| formula | case | method | remark | result |
|---|---|---|---|---|
| reaction Si(CH3)2(OCH(CH2N(CH3)2)(CH3))* → Si(CH3)(OCH(CH2N(CH3)2)(CH3))* + CH3* on Cu(111) | - | r2SCAN+rVV10//rev-vdW-DF2 | not checked against measurements | reaction energy at infinite separation of the adsorbed species 0.67 eV |
| OH-terminated amorphous SiO2 (4.1 OH nm⁻²) | (1-ethyl-1,4-cyclohexadiene)(ethylbenzene)ruthenium adsorbed on a full inhibitor layer of butylphosphonic acid (bound by BuPO3H2 + OH* → PC4H10O3* + H2O; 3.4 per nm²), less one molecule per cell,, 1.45 nm² cell | transition-state theory on r2SCAN+rVV10 | not checked against measurements; one patch of a glass that a learned potential made; the slab has a lower form; with estimated vibrations | Arrhenius activation energy of molecular desorption at 250 °C 0.83 eV; log10(ν_des / s⁻¹) for desorption of the intact molecule at 250 °C 19.1; lg(k_des/s⁻¹), molecular desorption, T = 150 °C 9.2; lg(k_des/s⁻¹), molecular desorption, T = 250 °C 11.1; lg(k_des/s⁻¹), molecular desorption, T = 350 °C 12.3 |
| MFM capacitor at 0 V (ferroelectric: tetragonal P4mm PbTiO3 (001), both electrodes: Pt (001)) | 13 cation planes thick, ending in PbO, fcc Pt strained to fit the film, abrupt single-domain model | LDA on r2SCAN+rVV10 geometries | the same calculation in r2SCAN+rVV10 missed its lab check; includes any change in the interface's bonding | switching-induced shift of the electron injection barrier (P away from minus toward the electrode) 0.34 eV |
| gas-phase dissociation TeH(NEtMe) → TeH + NEtMe | - | r2SCAN-D4//ωB97X-D3(BJ) | not checked against measurements | bond strength (BDE, 0 K) 1.43 eV |